DFT results

TPSS predicts that L10 VPt (under uniaxial strain of -1% in the [001] direction) has a D(E) averaged from about 0.2 eV below to about 0.2 eV above E_F of 0.683 states/eV per atom and a Fermi velocity averaged over the Fermi surface of 4.580 10⁵ m/s. WC gives Sn5Ge2Si3 (Imm2, No. 44) (biaxially strained by -1.6% in the (100) plane) a D(E) averaged from about 0.2 eV below to about 0.2 eV above E_F of 0.116 states/eV per atom. AM05 predicts that HfMg (P4/nmm, No. 129) (using the HfCd cell parameters) has a D(E) averaged from about 0.2 eV below to about 0.2 eV above E_F of 0.621 states/eV per atom. r²SCAN predicts that CuSnTe2 (R-3m, No. 166) has a D(E) averaged from about 0.2 eV below to about 0.2 eV above E_F of 0.330 states/eV per atom, a Fermi velocity averaged over the Fermi surface of 8.036 10⁵ m/s, an intraband plasma frequency ω_p (isotropic average) of 4.955 eV, an intraband plasma frequency ω_p (E ∥ ab) of 4.830 eV, a ħω_p,c of 5.194 eV and a directionally averaged resistivity–mean free path product of 19.08 10⁻¹⁶ Ω m². LDA gives ScTi2B6 (P6/mmm, No. 191) a D(E) averaged from about 0.2 eV below to about 0.2 eV above E_F of 0.194 states/eV per atom. r2SCAN+D4+SOC predicts that BaSrCu2P2 (P-3m1, No. 164) has a D(E) averaged from about 0.2 eV below to about 0.2 eV above E_F of 0.136 states/eV per atom. LDA predicts that WPt (Pmma, No. 51) (using the TaPt cell parameters) has a D(E) averaged from about 0.2 eV below to about 0.2 eV above E_F of 0.698 states/eV per atom and a Fermi velocity averaged over the Fermi surface of 3.892 10⁵ m/s. GGA-PBEsol gives WPt2Cu (Pmmm, No. 47) a D(E) averaged from about 0.2 eV below to about 0.2 eV above E_F of 0.642 states/eV per atom, a Fermi velocity averaged over the Fermi surface of 4.968 10⁵ m/s, a polycrystalline shear modulus in the Voigt-Reuss-Hill approximation of 118.5 GPa, an E_VRH of 311.2 GPa, an intraband plasma frequency ω_p (isotropic average) of 6.121 eV and a directionally averaged resistivity–mean free path product of 8.002 10⁻¹⁶ Ω m².